Computed values

DFT (PBE) run on thortveitite-type magnesium pyroarsenate, (110) face, 15.3 Å film (remark: doubtful: it includes the strain energy of another functional's geometry) finished: surface energy = 0.42 J/m2
DFT-LDA run on orthorhombic hafnium titanium germanide (HfTiGe2) (Amm2), (010) face, 7.7 Å film (remark: doubtful: it includes the strain energy of another functional's geometry) finished: surface energy = 2.04 J/m2
r2SCAN+rVV10 run on rhombohedral NbVCO (R3m), (11-20) face, 9.1 Å film (remark: doubtful: it includes the strain energy of another functional's geometry) finished: surface energy = 2.68 J/m2
DFT (PBE) run on TiZr (Pmmn), (100) surface, 10.7 Å film (remark: doubtful: it includes the strain energy of another functional's geometry) finished: surface energy = 1.73 J/m2
MACE-MPA-0 (machine-learned potential) run on cubic W-Fe-Al compound WFe2Al (Fm-3m), (110) face, 6.2 Å film (remark: not the ground state) finished: surface energy = 2.30 J/m2
DFT (PBEsol) run on bcc iron, (110) face, 4.0 Å film (remark: doubtful: it includes the strain energy of another functional's geometry) finished: surface energy = 2.83 J/m2 [lab value: Fe (Im-3m): mean surface energy 1.95 J/m² (in ultra high vacuum or helium)]
r2SCAN meta-GGA run on rhombohedral InGaNSb (R3m), (11-20) face, 7.7 Å film finished: surface energy = 0.31 J/m2
PBE+D3 run on rhombohedral CdZnSeTe (R3m), (11-20) face, 4.3 Å film finished: surface energy = 0.39 J/m2
r2SCAN meta-GGA run on beta-lithium sulfate, (001) face, 7.9 Å film finished: surface energy = 0.31 J/m2
EAM (force field) run on monoclinic Cu-Al compound Cu3Al2 (C2/m), (001) face, 8.6 Å film finished: surface energy = 1.56 J/m2
DFT-LDA run on monoclinic Ni2GeSi (P21/m), (001) face, 17.3 Å film (remark: doubtful: it includes the strain energy of another functional's geometry) finished: surface energy = 1.73 J/m2
DFT (PBEsol) run on tetragonal GeSiO4 (P-421m), (001) face, 5.6 Å film finished: surface energy = 1.30 J/m2
MACE-MPA-0 (machine-learned potential) run on orthorhombic W-Mo compound WMo (Cmmm), (010) face, 11.3 Å film finished: surface energy = 3.04 J/m2
PET-OMat-S+D3(BJ) (machine-learned potential) run on tetragonal Ga2AlNAs2 (I-4m2), (100) face, 3.8 Å film finished: surface energy = 0.68 J/m2
DFT (PBE) run on trigonal Pd-Ag-Sn compound Pd2AgSn2 (P3m1), (11-20) face, 8.9 Å film (remark: doubtful: it includes the strain energy of another functional's geometry) finished: surface energy = 0.79 J/m2
PET-MAD-S 1.6 (machine-learned potential) run on B20 nickel monosilicide (P213), (001) face, 6.7 Å film finished: surface energy = 0.99 J/m2